Simulation summary

[r²SCAN] cubic Y₂Lu₂Ge₃ [I2₁3, cubic]: shear modulus = 49 GPa, Young's modulus = 120 GPa